With r2SCAN, we obtain for ZnGa2GeN4 (I-42m) a density ρ of 6.10 g cm⁻³, an E$_{hull}$ (compound itself excluded from the hull) of 6 meV atom⁻¹ and an atomization energy per atom of 4.26 eV atom⁻¹.
With HSEsol, we obtain for YWB4 (Pbam) a formation enthalpy of -0.67 eV atom⁻¹.
With HSE06, we obtain for Li$_8$P$_2$Se (Immm) a volume of 14.3 Å3/atom.
With spin-polarised G0W0@HSE06, we obtain for hübnerite (MnWO4) (start: HSE06) a HSE06+G0W0 offset of the lowest empty d level above the conduction band minimum of 0.00 eV.
Calculations on calcium yttrium manganese oxide (CaY$_8$Mn$_7$O$_{24}$) (P$\bar{1}$) with r²SCANh yield a calculated band gap of 1.46 eV.
With HSEsol, we obtain for KCu15InGa8Al7Te32 (P1) a volume of 27.3 Å3/atom.
Calculations on potassium copper vanadium selenide (K$_2$CuVSe$_4$) (Fddd) with r²SCAN+rVV10 yield a calculated E$_g$^dir of 1.05 eV.
Calculations on magnesium zirconium fluoride (MgZrF$_6$) (R$\bar{3}$) with r2SCAN yield a volume of 15.3 Å3/atom.